amorphous As7Ge13Se51.2Te28.8 by r²SCAN+D3 (remark: a learned potential made the glass) => formation energy per atom -0.028 eV per atom
amorphous As40Ge5S6Te49 by r²SCAN+D3 (remark: a learned potential made the glass) => formation energy per atom 0.077 eV per atom
amorphous Mg0.56Si0.33Al0.06Ti0.05O1.41 by DFT (r2SCAN) (remark: a learned potential made the glass) => formation energy per atom -2.943 eV per atom
amorphous As29Ge10Se61 by r²SCAN+D3 (remark: a learned potential made the glass) => formation energy per atom -0.082 eV per atom
amorphous Si0.56Ta0.44O2.22 by DFT (r2SCAN) (remark: a learned potential made the glass) => formation energy per atom -2.920 eV per atom
amorphous Si0.82La0.11Mg0.07OxNy (N/(N+O) = 0.26) by DFT (r2SCAN) (remark: a learned potential made the glass) => formation energy per atom -2.443 eV per atom
amorphous Si0.7Y0.3OxNy (N/(N+O) = 0.4) by DFT (r2SCAN) (remark: a learned potential made the glass) => formation energy per atom -2.374 eV per atom
amorphous Si0.82Y0.13Sc0.05OxNy (N/(N+O) = 0.38) by DFT (r2SCAN) (remark: a learned potential made the glass) => formation energy per atom -2.261 eV per atom
amorphous Si0.63Al0.32Ti0.05OxNy (N/(N+O) = 0.09) by DFT (r2SCAN) (remark: a learned potential made the glass) => formation energy per atom -2.760 eV per atom
amorphous Si0.49Sr0.44Ti0.07OxNy (N/(N+O) = 0.14) by DFT (r2SCAN) (remark: a learned potential made the glass) => formation energy per atom -2.865 eV per atom
amorphous As5Ge24S35.5Te35.5 by r²SCAN+D3 (remark: a learned potential made the glass) => formation energy per atom -0.108 eV per atom
amorphous Se52.7Si15Te32.3 by r²SCAN+D3 (remark: a learned potential made the glass) => formation energy per atom -0.115 eV per atom
amorphous Si0.51Al0.3La0.19OxNy (N/(N+O) = 0.39) by DFT (r2SCAN) (remark: a learned potential made the glass) => formation energy per atom -2.360 eV per atom
amorphous Ge15S21.2Se63.8 by r²SCAN+D3 (remark: a learned potential made the glass) => formation energy per atom -0.052 eV per atom
amorphous Ge27Se73 by r²SCAN+D3 (remark: a learned potential made the glass) => formation energy per atom -0.143 eV per atom
amorphous Si0.58Sr0.31Y0.11O1.635 by DFT (r2SCAN) (remark: a learned potential made the glass) => formation energy per atom -3.162 eV per atom